Formula & Space group & Theory & Result \\
\hline
YIrIn4 & Cmcm & r²SCAN & free-carrier plasma frequency 4.58 eV; rms Fermi velocity ⟨v_F²⟩^(1/2) 7.43 ×10⁵ m/s; resistivity–mean free path product (ρλ) 18.0 ×10⁻¹⁶ Ω m²; lowest free-carrier plasma energy 3.50 eV; largest principal plasma frequency 5.33 eV; best-axis ρλ 13.4 ×10⁻¹⁶ Ω m² \\
NbCrMn4 & F-43m & r²SCAN & free-carrier plasma frequency 1.98 eV; rms Fermi velocity ⟨v_F²⟩^(1/2) 1.92 ×10⁵ m/s; resistivity–mean free path product (ρλ) 26.0 ×10⁻¹⁶ Ω m² \\
Y2Ni3Al9 & Cmcm & r²SCAN & free-carrier plasma frequency 2.11 eV; rms Fermi velocity ⟨v_F²⟩^(1/2) 2.30 ×10⁵ m/s; resistivity–mean free path product (ρλ) 28.0 ×10⁻¹⁶ Ω m²; lowest free-carrier plasma energy 1.84 eV; largest principal plasma frequency 2.48 eV; best-axis ρλ 21.2 ×10⁻¹⁶ Ω m² \\
ScGeTe3 & P21/m & r2SCAN+rVV10 & free-carrier plasma frequency 2.06 eV; rms Fermi velocity ⟨v_F²⟩^(1/2) 3.07 ×10⁵ m/s; resistivity–mean free path product (ρλ) 37.8 ×10⁻¹⁶ Ω m²; lowest free-carrier plasma energy 1.42 eV; largest principal plasma frequency 2.67 eV; best-axis ρλ 24.8 ×10⁻¹⁶ Ω m² \\
Hf2NbNi & P4/mmm & r²SCAN & free-carrier plasma frequency 4.69 eV; rms Fermi velocity ⟨v_F²⟩^(1/2) 4.09 ×10⁵ m/s; resistivity–mean free path product (ρλ) 9.70 ×10⁻¹⁶ Ω m²; lowest free-carrier plasma energy 3.23 eV; largest principal plasma frequency 5.27 eV; best-axis ρλ 7.78 ×10⁻¹⁶ Ω m² \\
SrAg5Ga7 & Imm2 & r²SCAN & free-carrier plasma frequency 4.62 eV; rms Fermi velocity ⟨v_F²⟩^(1/2) 7.79 ×10⁵ m/s; resistivity–mean free path product (ρλ) 18.7 ×10⁻¹⁶ Ω m²; lowest free-carrier plasma energy 4.31 eV; largest principal plasma frequency 4.90 eV; best-axis ρλ 17.3 ×10⁻¹⁶ Ω m² \\
La2Rh9B6 & P6/mmm & r²SCAN & free-carrier plasma frequency 3.19 eV; rms Fermi velocity ⟨v_F²⟩^(1/2) 5.27 ×10⁵ m/s; resistivity–mean free path product (ρλ) 28.1 ×10⁻¹⁶ Ω m²; lowest free-carrier plasma energy 3.02 eV; largest principal plasma frequency 3.51 eV; best-axis ρλ 26.6 ×10⁻¹⁶ Ω m² \\
YbBe2Si2 & P4/nmm & r²SCAN & free-carrier plasma frequency 3.39 eV; rms Fermi velocity ⟨v_F²⟩^(1/2) 5.18 ×10⁵ m/s; resistivity–mean free path product (ρλ) 23.7 ×10⁻¹⁶ Ω m²; lowest free-carrier plasma energy 2.23 eV; largest principal plasma frequency 3.84 eV; best-axis ρλ 18.7 ×10⁻¹⁶ Ω m² \\
Ti2V2Pd & I4/mmm & r²SCAN & free-carrier plasma frequency 4.10 eV; rms Fermi velocity ⟨v_F²⟩^(1/2) 3.27 ×10⁵ m/s; resistivity–mean free path product (ρλ) 9.84 ×10⁻¹⁶ Ω m²; lowest free-carrier plasma energy 2.53 eV; largest principal plasma frequency 4.70 eV; best-axis ρλ 7.63 ×10⁻¹⁶ Ω m² \\
La3SbN & P4/mbm & r2SCAN+rVV10 & free-carrier plasma frequency 3.99 eV; rms Fermi velocity ⟨v_F²⟩^(1/2) 4.83 ×10⁵ m/s; resistivity–mean free path product (ρλ) 15.7 ×10⁻¹⁶ Ω m²; lowest free-carrier plasma energy 3.60 eV; largest principal plasma frequency 4.68 eV; best-axis ρλ 11.6 ×10⁻¹⁶ Ω m² \\
Ca2HfPt7P3 & I-4m2 & r²SCAN & free-carrier plasma frequency 2.87 eV; rms Fermi velocity ⟨v_F²⟩^(1/2) 3.99 ×10⁵ m/s; resistivity–mean free path product (ρλ) 26.4 ×10⁻¹⁶ Ω m²; lowest free-carrier plasma energy 2.09 eV; largest principal plasma frequency 3.19 eV; best-axis ρλ 21.8 ×10⁻¹⁶ Ω m² \\
CaNi6Ga6 & Immm & r²SCAN & free-carrier plasma frequency 3.87 eV; rms Fermi velocity ⟨v_F²⟩^(1/2) 3.89 ×10⁵ m/s; resistivity–mean free path product (ρλ) 14.5 ×10⁻¹⁶ Ω m²; lowest free-carrier plasma energy 2.57 eV; largest principal plasma frequency 5.35 eV; best-axis ρλ 8.65 ×10⁻¹⁶ Ω m² \\
HfTiCoIr & F-43m & r²SCAN & free-carrier plasma frequency 3.54 eV; rms Fermi velocity ⟨v_F²⟩^(1/2) 3.58 ×10⁵ m/s; resistivity–mean free path product (ρλ) 15.1 ×10⁻¹⁶ Ω m²; degree of spin polarization of the current 36 % \\
Ba4Sb3 & I-43d & r2SCAN+rVV10 & free-carrier plasma frequency 1.55 eV; rms Fermi velocity ⟨v_F²⟩^(1/2) 1.77 ×10⁵ m/s; resistivity–mean free path product (ρλ) 42.9 ×10⁻¹⁶ Ω m² \\
Au2SiSb & R-3m & r²SCAN & free-carrier plasma frequency 8.49 eV; rms Fermi velocity ⟨v_F²⟩^(1/2) 12.4 ×10⁵ m/s; resistivity–mean free path product (ρλ) 8.71 ×10⁻¹⁶ Ω m²; lowest free-carrier plasma energy 7.73 eV; largest principal plasma frequency 8.85 eV; best-axis ρλ 8.11 ×10⁻¹⁶ Ω m² \\
La8PdPt5 & I-4 & r²SCAN & free-carrier plasma frequency 1.78 eV; rms Fermi velocity ⟨v_F²⟩^(1/2) 1.78 ×10⁵ m/s; resistivity–mean free path product (ρλ) 30.8 ×10⁻¹⁶ Ω m²; lowest free-carrier plasma energy 1.76 eV; largest principal plasma frequency 1.79 eV; best-axis ρλ 30.6 ×10⁻¹⁶ Ω m² \\